Calculated properties

Calculations on a (100) film of Rh3Ru (≈8-Å-thick layer) with HSE yield a work function φ of 5.25 eV. With r²SCAN, we obtain for the monoclinic In3S2Se2(010) surface [C2/m] (5.8-Å-thick slab) a work function φ of 5.56 eV. Calculations on the tetragonal C5Hf4Nb(100) surface [I4/m] (10.8-Å-thick slab) with GGA-PBEsol yield a work function φ of 3.70 eV. Calculations on the neutral point defect V_Se (site 2 of 2) in a sheet of Se4Te2Zr3 (simulation box of 27 atoms) with TASK yield a work function φ of 4.50 eV. Calculations on the orthorhombic AlCr5(100) surface [Cmmm] (8.2-Å-thick slab) with BLYP (remark: doubtful) yield a work function φ of 4.15 eV. With TM, we obtain for the monoclinic Hf2N3Ti(100) surface [P2_1/m] (5.4-Å-thick slab) a work function φ of 3.99 eV. With HSE12s, we obtain for the (10-10) surface of Y2Co3Ge [P63/mmc] (4.5 Å film) (remark: doubtful) a work function φ of 2.69 eV. Calculations on the (001) surface of NbIr [Pmma] (9.6 Å film) with r²SCAN (remark: doubtful) yield a work function φ of 4.01 eV. Calculations on the orthorhombic Co5Ga6Ni(010) surface [Cmmm] (6.0-Å-thick slab) with SOGGA yield a work function φ of 4.88 eV. With r²SCAN+D3(BJ)-ATM, we obtain for the hexagonal Ru3Ta(0001) surface [P6_3/mmc] (4.3-Å-thick slab) a work function φ of 4.59 eV. Calculations on the tetragonal FeTa5(101) surface [P4/mmm] (12.1-Å-thick slab) with r²SCAN yield a work function φ of 3.70 eV. With r²SCAN, we obtain for the (010) surface of Ti3Ir2NiInAl2 [Amm2] (18.7 Å film) a work function φ of 4.32 eV. Calculations on the (100) surface of FePt3Ga [C2/c] (6.5 Å film) with r²SCAN+rVV10 yield a work function φ of 5.03 eV. Calculations on the hexagonal Co3SiTi2(10-10) surface [P6_3/mmc] (12.4-Å-thick slab) with HSE yield a work function φ of 4.09 eV. With HSE, we obtain for the (001) surface of HfNbSn [I4/mmm] (15.2 Å film) a work function φ of 3.72 eV. Calculations on the orthorhombic RhTa(100) surface [Pmma] (13.6-Å-thick slab) with PBEsol+SOC yield a work function φ of 4.55 eV. Calculations on the cubic F6NbPb(110) surface [Fm-3m] (9.4-Å-thick slab) with HSE yield a work function φ of 3.28 eV. Calculations on the orthorhombic CoGe2Y(100) surface [Cmcm] (4.1-Å-thick slab) with r²SCAN+rVV10 yield a work function φ of 3.63 eV. With MS-B86bl, we obtain for a sheet of S3SnTeZr (remark: doubtful) a work function φ of 5.47 eV. With HSE, we obtain for the trigonal Al2Au2BaMg(11-20) surface [P-3m1] (9.0-Å-thick slab) a work function φ of 3.48 eV. Calculations on the hexagonal AsHfPd(10-10) surface [P-62m] (17.2-Å-thick slab) with rev-vdW-DF2 yield a work function φ of 3.97 eV. With GGA-PBEsol, we obtain for a (010) film of Ba3Bi4In2 (roughly 7 angstroms thick, using the ordered phase's crystallographic axes, outermost indium atoms replaced by thallium) a work function φ of 3.40 eV. Calculations on the tetragonal Ir5MoV4(101) surface [P4/mmm] (5.4-Å-thick slab) with GGA-PBEsol yield a work function φ of 4.63 eV. With HSE, we obtain for the (10-10) surface of La3Pd2CuIn3 [P-62m] (19.7 Å film) a work function φ of 2.66 eV. With optB88-vdW, we obtain for the tetragonal In2LaPd4(101) surface [I4/mmm] (13.1-Å-thick slab) a work function φ of 4.61 eV. Calculations on the (110) surface of V5Cr4 [I4/mmm] (6.1 Å film) with HSE yield a work function φ of 4.96 eV. Calculations on the (10-10) surface of HfPdIn [P-62m] (6.6 Å film) with r²SCAN yield a work function φ of 4.21 eV. Calculations on a sheet of IrCo3Te8 [C2/m] (1 layer) with rVV10 yield a work function φ of 5.03 eV. Calculations on the tetragonal Mo2Ta(110) surface [P4/mmm] (6.7-Å-thick slab) with r²SCAN+SOC yield a work function φ of 4.68 eV. Calculations on the rhombohedral CoCu2Ni(11-20) surface [R-3m] (6.2-Å-thick slab) with GGA-PBEsol yield a work function φ of 4.61 eV. With HSE, we obtain for the (010) surface of TiNi2CuAl2 [Amm2] (8.5 Å film) a work function φ of 4.53 eV. Calculations on the hexagonal CNNb2(11-20) surface [P6_3/mmc] (7.8-Å-thick slab) with GGA-PBEsol yield a work function φ of 3.74 eV.